r²SCAN run on Ac2RuO6H in P21/c finished: number of electrons in occupied 2p states per O atom = 4.7, DOS-weighted average of E − E_VBM over occupied O 2p states = -2.60 eV, number of electrons in occupied 1s states per H atom = 0.3, DOS-weighted average of E − E_VBM over occupied H 1s states = -6.53 eV
r²SCAN run on LaPtGa3 intermetallic in I-4m2 finished: number of electrons in occupied 4s states per Ga atom = 1.0, gallium 4s band centre (filled states only, Fermi level at zero) = -6.97 eV, number of electrons in occupied 4p states per Ga atom = 2.1, gallium 4p band centre (filled states only, Fermi level at zero) = -3.31 eV
r2SCAN+rVV10 run on Tl4GeSiSe6 in P1 finished: number of electrons in occupied 6s states per Tl atom = 1.9, DOS-weighted average of E − E_VBM over occupied Tl 6s states = -4.43 eV, number of electrons in occupied 6p states per Tl atom = 1.0, number of electrons in occupied 4s states per Ge atom = 1.3, DOS-weighted average of E − E_VBM over occupied Ge 4s states = -9.58 eV, number of electrons in occupied 4p states per Ge atom = 2.3
r2SCAN+U run on Ba2Cu(BO3)2 in C2/m finished: number of electrons in occupied 5p states per Ba atom = 5.9, DOS-weighted average of E − E_VBM over occupied Ba 5p states = -10.72 eV, number of electrons in occupied 3d states per Cu atom = 9.2, DOS-weighted average of E − E_VBM over occupied Cu 3d states = -3.65 eV, number of electrons in occupied 2p states per B atom = 1.0, DOS-weighted average of E − E_VBM over occupied B 2p states = -4.31 eV
r2SCAN+rVV10 run on Rb2SrThS4 (rubidium strontium thorium sulfide) in P2/m finished: number of electrons in occupied 4p states per Rb atom = 6.0, DOS-weighted average of E − E_VBM over occupied Rb 4p states = -10.01 eV, number of electrons in occupied 6d states per Th atom = 2.2, number of electrons in occupied 5f states per Th atom = 0.6, DOS-weighted average of E − E_VBM over occupied Th 5f states = -0.83 eV, number of electrons in occupied 3p states per S atom = 5.1
r²SCAN run on MnPdAuZn intermetallic in I-4m2 finished: number of electrons in occupied 3d states per Zn atom = 10, zinc 3d band centre (filled states only, Fermi level at zero) = -7.71 eV
r²SCAN run on ScNi7 intermetallic in P-6m2 finished: number of electrons in occupied 3d states per Sc atom = 2.1, scandium 3d band centre (filled states only, Fermi level at zero) = -2.88 eV, number of electrons in occupied 3d states per Ni atom = 8.8, nickel 3d band centre (filled states only, Fermi level at zero) = -2.16 eV
r²SCAN run on Tb2Ti3Si4 in P41212 finished: number of electrons in occupied 5d states per Tb atom = 2.4, terbium 5d band centre (filled states only, Fermi level at zero) = -2.41 eV, number of electrons in occupied 3d states per Ti atom = 2.9, titanium 3d band centre (filled states only, Fermi level at zero) = -1.46 eV, number of electrons in occupied 3p states per Si atom = 3.0, silicon 3p band centre (filled states only, Fermi level at zero) = -2.70 eV
r2SCAN+rVV10 run on C16H16N4O3 in P-1 finished: number of electrons in occupied 2p states per N atom = 3.2, DOS-weighted average of E − E_VBM over occupied N 2p states = -4.27 eV
r²SCAN run on LaAu9Bi2 intermetallic in R-3m finished: number of electrons in occupied 5d states per La atom = 2.0, lanthanum 5d band centre (filled states only, Fermi level at zero) = -3.24 eV, number of electrons in occupied 4f states per La atom = 0.2, lanthanum 4f band centre (filled states only, Fermi level at zero) = -2.65 eV, number of electrons in occupied 5d states per Au atom = 9.7, gold 5d band centre (filled states only, Fermi level at zero) = -4.47 eV
r²SCAN run on CaPaNi2P2 (calcium protactinium nickel phosphide) in P-3m1 finished: number of electrons in occupied 6d states per Pa atom = 3.4, number of electrons in occupied 5f states per Pa atom = 1.6, protactinium 5f band centre (filled states only, Fermi level at zero) = -1.74 eV, number of electrons in occupied 3d states per Ni atom = 8.8, nickel 3d band centre (filled states only, Fermi level at zero) = -2.33 eV, number of electrons in occupied 3p states per P atom = 4.0
r2SCAN+rVV10 run on AsSAt in P21/c finished: number of electrons in occupied 4s states per As atom = 1.8, DOS-weighted average of E − E_VBM over occupied As 4s states = -10.13 eV, number of electrons in occupied 4p states per As atom = 2.8, number of electrons in occupied 3p states per S atom = 4.4, DOS-weighted average of E − E_VBM over occupied S 3p states = -2.79 eV, number of electrons in occupied 6p states per At atom = 5.1
r²SCAN run on Pd5SnSe (palladium tin selenide) in P4/mmm finished: number of electrons in occupied 4d states per Pd atom = 9.3, palladium 4d band centre (filled states only, Fermi level at zero) = -3.07 eV, number of electrons in occupied 5s states per Sn atom = 1.4, tin 5s band centre (filled states only, Fermi level at zero) = -8.31 eV, number of electrons in occupied 5p states per Sn atom = 2.5, tin 5p band centre (filled states only, Fermi level at zero) = -4.37 eV
r²SCAN run on SrLa2C (strontium lanthanum carbide) in P-3m1 finished: number of electrons in occupied 5d states per La atom = 2.1, number of electrons in occupied 4f states per La atom = 0.1, lanthanum 4f band centre (filled states only, Fermi level at zero) = -1.60 eV, number of electrons in occupied 2p states per C atom = 3.1, carbon 2p band centre (filled states only, Fermi level at zero) = -1.83 eV
r²SCAN run on Sr2ZrPt4Sn3 intermetallic in P-4m2 finished: number of electrons in occupied 4d states per Zr atom = 3.0, zirconium 4d band centre (filled states only, Fermi level at zero) = -2.53 eV, number of electrons in occupied 5d states per Pt atom = 9.1, platinum 5d band centre (filled states only, Fermi level at zero) = -3.56 eV, number of electrons in occupied 5s states per Sn atom = 1.5, tin 5s band centre (filled states only, Fermi level at zero) = -7.97 eV
r²SCAN run on La4Ni2In5 intermetallic in P2/m finished: number of electrons in occupied 5d states per La atom = 2.3, lanthanum 5d band centre (filled states only, Fermi level at zero) = -2.01 eV, number of electrons in occupied 4f states per La atom = 0.2, lanthanum 4f band centre (filled states only, Fermi level at zero) = -1.29 eV, number of electrons in occupied 3d states per Ni atom = 8.9, nickel 3d band centre (filled states only, Fermi level at zero) = -1.80 eV
r2SCAN+rVV10 run on C13H8F2O in C2/c finished: number of electrons in occupied 2p states per C atom = 2.7, DOS-weighted average of E − E_VBM over occupied C 2p states = -4.53 eV, number of electrons in occupied 1s states per H atom = 0.7, DOS-weighted average of E − E_VBM over occupied H 1s states = -5.52 eV, number of electrons in occupied 2p states per O atom = 4.6, DOS-weighted average of E − E_VBM over occupied O 2p states = -2.73 eV
r²SCAN run on VFeNiGa intermetallic in I-4m2 finished: number of electrons in occupied 3d states per V atom = 3.9, vanadium 3d band centre (filled states only, Fermi level at zero) = -2.31 eV, number of electrons in occupied 3d states per Fe atom = 6.9, iron 3d band centre (filled states only, Fermi level at zero) = -2.29 eV, number of electrons in occupied 3d states per Ni atom = 8.8, nickel 3d band centre (filled states only, Fermi level at zero) = -2.52 eV
r²SCAN run on ordered Zn2Ga0.5Al0.5 in F-43m finished: number of electrons in occupied 3d states per Zn atom = 10, zinc 3d band centre (filled states only, Fermi level at zero) = -8.21 eV, number of electrons in occupied 4s states per Ga atom = 1.6, gallium 4s band centre (filled states only, Fermi level at zero) = -5.59 eV, number of electrons in occupied 4p states per Ga atom = 2.7, gallium 4p band centre (filled states only, Fermi level at zero) = -4.22 eV
r2SCAN+rVV10 run on C16H26Cl4N2O8Pt in P-1 finished: number of electrons in occupied 2p states per C atom = 2.6, DOS-weighted average of E − E_VBM over occupied C 2p states = -5.96 eV, number of electrons in occupied 2p states per O atom = 4.5, DOS-weighted average of E − E_VBM over occupied O 2p states = -4.53 eV, number of electrons in occupied 3p states per Cl atom = 5.5, DOS-weighted average of E − E_VBM over occupied Cl 3p states = -2.52 eV
r²SCAN run on ZrPd7Sn2 in I4/mmm finished: number of electrons in occupied 5p states per Sn atom = 2.6, tin 5p band centre (filled states only, Fermi level at zero) = -3.47 eV
r²SCAN run on half-Heusler YNiBi in F-43m finished: number of electrons in occupied 6p states per Bi atom = 3.7, DOS-weighted average of E − E_VBM over occupied Bi 6p states = -3.25 eV
r²SCAN run on SrCaIr2Si2 in P4mm finished: number of electrons in occupied 5d states per Ir atom = 8.2, iridium 5d band centre (filled states only, Fermi level at zero) = -3.54 eV, number of electrons in occupied 3p states per Si atom = 3.2, silicon 3p band centre (filled states only, Fermi level at zero) = -3.60 eV
r2SCAN+rVV10 run on BaYAgTe3 (barium yttrium silver telluride) in C2/m finished: number of electrons in occupied 4d states per Ag atom = 9.9, DOS-weighted average of E − E_VBM over occupied Ag 4d states = -3.86 eV, number of electrons in occupied 5p states per Ba atom = 6.0, DOS-weighted average of E − E_VBM over occupied Ba 5p states = -13.22 eV, number of electrons in occupied 4d states per Y atom = 1.8, number of electrons in occupied 5s states per Te atom = 1.8